DFT results

r2SCAN gives Nb2RuB6 [P6/mmm] an average volume per atom of 9.0 A^3/atom.